Calculated properties

PET-OMat-S (machine-learned potential) predicts that MnPtSe2 (space group Pmma) (remark: doubtful: it relaxed to a cell whose proportions differ from the given one's by over 8%) has an energy of formation of -0.19 eV/atom.
LDA gives MoNbS₂Se₂ (space group P3m1, No. 156) (SL with (m, n) = (4, 4)) a volume of 18.9 Å³/atom.
r2SCAN+D3(BJ) gives a sheet of InGaO2 (two layers, turned 180°, O over a hollow) (remark: doubtful) an ionization energy of 7.66 eV.
GGA-PBE predicts that O₄TiV (space group P4̄2₁m, No. 113) (SL with (m, n) = (2, 2)) has a net moment of 0.17 μB/atom.
HSE06@PBE predicts that a two-dimensional crystal of Sb₂Se₂Te (bilayer, parallel stacking, Se over Te) (remark: doubtful) has an ionization energy of 4.52 eV.
AM05 predicts that AgAl₂Cu₂Ni (space group P4mm, No. 99) (SL with (m, n) = (1, 1)) has a density of states within about 0.4 eV of the Fermi level of 0.323 states/eV per atom.
LDA gives a two-dimensional crystal of BiSSbTe₂ (remark: doubtful) an electron affinity of 5.19 eV.
GGA-PBE gives H₂LaO₄Y (space group P1̄, No. 2) (SL with (m, n) = (2, 2)) a hole mass (harmonic mean over directions) of 2.337 m_e.